Computed values

We ran r2SCAN+rVV10 on the band of the Si-O stretch of OH bonded to Si (2 modes per cell) at the reacting site before the step Hf-O-H* + SiH(NMe2)3 → Hf-O-SiH(NMe2)2* + HNMe2 (earlier: HfCl4 binds at O-H and loses Cl as HCl, then H2O replaces the grafted group's Cl with OH, releasing HCl (three times)) on α-cristobalite SiO2(101) with 4.9 single silanols per nm² (1.6 nm² cell) (remark: such values missed their lab check in r2SCAN+rVV10) and found that its intensity-weighted average harmonic wavenumber is 949 cm-1 and its harmonic freq. (deuterated, H → D) is 956 cm-1.